Crystal, System, Functional, Remark, Result
reaction H3PO4 + Sn(OH)3(OSnF(OH)2) → SnF(OH)2(OP(O)(OH)2) + Sn(OH)4 in water, "undissociated solutes at 1 mol L⁻¹ in pure water, no explicit solvent molecules", PBE0-D3(BJ)/SMD//B3LYP-D4, checked against only a few measurements, reaction Gibbs energy ΔrG at 25 °C -5.8 kJ mol⁻¹
the aqueous cleavage of the Si-O bond of Si(C6H5)(OH)2-OSiH3 (a cluster model of a low-k film or a silane's monolayer) by water (helped by H3PO4), "3 further explicit waters, etchant at 1 mol/L, associative path", LC-ωPBE-D3(BJ)/SMD//B3LYP-D4, this method missed its lab check, "overall free-energy barrier ΔG‡ (25 °C, largest climb from the reactants or any earlier minimum) 80.5 kJ mol⁻¹; per-bond log10 TST rate (rate in s⁻¹) for 1 M etchant at T = 25 °C -1.3"
supported Nb_5 cluster on a graphene sheet, lowest-energy 3D or upright configuration, r2SCAN+rVV10, -, "shortest intracluster Nb–Nb distance 2.29 Å; nearest-neighbor distance to a surface C atom 2.36 Å; net Bader charge of the cluster 1.56 e; cluster net spin magnetic moment from Hirshfeld analysis 0.0 μ_B; adhesion energy of the cluster to the support, without cluster relaxation energy (positive = attractive) 3.78 eV"
4H-carborundum, "(Ti_{Si}–P_{C}) defect complex, 4H polytype, charge 0, spin 1/2, on the quasi-cubic site of C and the quasi-cubic site of Si, about Cs symmetry, nucleus: Si with 4 C at 1.84 to 1.94 Å, 2.69 Å from the atom with the most spin, mean of 2 alike", hybrid DFT (HSE06), not fully relaxed; the isotropic part lacks core polarization, ²⁹Si isotropic hyperfine coupling constant -18.2 MHz; ²⁹Si anisotropic hyperfine parameter b (with A∥ = a + 2b) -0.91 MHz